Computed values

tetragonal Al2Ni5Ti3 (#123) by DFT (PBEsol) (remark: doubtful) => mean density of states in a window of roughly ±0.2 eV centred on EF 1.021 states/eV per atom
monoclinic Cu2Ni4Fe (#12) by EAM (force field) => bulk elastic modulus 143 GPa
trigonal WVS3Se (#156), at 2 GPa by HSE06+D3(BJ) => mean density of states in a window of roughly ±0.4 eV centred on EF 0.070 states/eV per atom, spin polarization near the Fermi level 20.41 %, largest atomic spin magnetic moment 1.112 μ_B
hexagonal MgSe2 (#194) by r2SCAN+D3(BJ) (remark: doubtful: the cell's symmetry or starting geometry may have kept it from a lower structure) => ΔEf -0.38 eV/atom